Simulation summary

## CaPtP in Pmc21, #26, neutral Pt vacancy (site 1 of 2), vs. pure elements, 24 atoms/cell
r2SCAN-L results
remark: doubtful: it includes the strain energy of another functional's geometry
formation enthalpy: 2.29 eV

## Pb6SSe4Te in P1, #1, neutral Li interstitial defect, vs. pure elements, 36 atoms/cell
HSE results
remark: doubtful: it includes the strain energy of another functional's geometry
formation enthalpy: -0.41 eV

## Ba2MgCu3As4 in P-4m2, #115, neutral As vacancy (site 2 of 3), vs. pure elements, 30 atoms/cell
SevenNet-l3i5 (machine-learned potential) results
formation enthalpy: 0.53 eV

## La2Pt4AlSi3 in C222, #21, neutral Si self-interstitial, vs. pure elements, 30 atoms/cell
GGA-PBEsol results
formation enthalpy: 1.71 eV

## In2GaP3 in Pmn21, neutral Ga-on-P antisite (next to 4 In), 24-atom cell, from the pure elements
TM results
remark: doubtful: it includes the strain energy of another functional's geometry
formation enthalpy: 2.19 eV

## In3Al2P3Sb2 in Cm, neutral P vacancy (next to 1 Al and 3 In), 30-atom cell, from the pure elements
GGA-PBEsol results
formation enthalpy: 2.64 eV

## La2AgZn3Ga4 in P-4m2, #115, neutral Zn vacancy (4-fold site), vs. pure elements, 30 atoms/cell
r²SCAN results
formation enthalpy: 1.76 eV

## MgNi4As2 in P42/mnm, #136, neutral Ni-on-Mg antisite defect, vs. pure elements, 28 atoms/cell
GGA-PBEsol results
formation enthalpy: 0.90 eV

## TiNb2Cu in P4mm, #99, neutral H interstitial defect, vs. pure elements, 32 atoms/cell
GGA-PBEsol results
formation enthalpy: -0.49 eV

## Cd8S3Se3Te2 in Pm, neutral H interstitial, 32-atom cell, from the pure elements
PBEsol+D3 results
remark: doubtful: it includes the strain energy of another functional's geometry
formation enthalpy: 1.39 eV

## Y2CI2 in P-3m1, #164, neutral Y vacancy, vs. pure elements, 45 atoms/cell
HSE06+D3(BJ) results
remark: doubtful: it includes the strain energy of another functional's geometry
formation enthalpy: 7.26 eV

## Ca3Ag2Al9 in C2/m, #12, neutral N interstitial defect, vs. pure elements, 28 atoms/cell
HSE results
remark: doubtful: it includes the strain energy of another functional's geometry
formation enthalpy: -0.66 eV